In-Ga-Zn oxide (amorphous, 1:4:1 metal atomic ratio), Ga atom (bonded to 4 O at 1.83 to 1.89 Å), defect-free, melt-quenched sample 1 / LAK on r²SCAN geometries (remark: such values missed their lab check; a learned potential made the glass) / ⁷¹Ga QCC (C_Q): -20.4 MHz
amorphous form of InGaZnO$_4$, In atom (bonded to 5 O; to 6 O without the defect; 2.15 Å from the defect) at an O vacancy (charge +2; the missing O was bonded to 3 In and 1 Ga; nearest metals In at 2.2 Å, Ga at 2.4 Å, In at 2.4 Å, In at 2.6 Å and Ga at 3.4 Å) / LAK on r²SCAN geometries (remark: such values missed their lab check, which had only other elements; a learned potential made the glass) / ¹¹⁵In NMR quadrupolar coupling parameter C_Q: 226 MHz
interstitial H in amorphous In2O3, 180-atom sample no. 6, Fermi level at the conduction band minimum, against ½H2 / HISS (remark: a learned potential made the glass; not checked against measurements; includes a lasting rearrangement of the glass) / formation energy of the charge -1 defect at its most stable site as an OH group with two electrons trapped alongside: 0.20 eV
SiF$_4$ adsorbed on the Si-terminated C54 TiSi$_2$(111) surface / detailed balance with unit sticking on optB88-vdW//rev-vdW-DF2 (remark: the same calculation in rev-vdW-DF2 missed its lab check on binding energies) / log10 of the thermal desorption rate constant k$_{des}$ in s⁻¹ at 200 °C: 12.5 / log10 of the thermal desorption rate constant k$_{des}$ in s⁻¹ at 300 °C: 12.8 / log10 of the thermal desorption rate constant k$_{des}$ in s⁻¹ at 400 °C: 13.0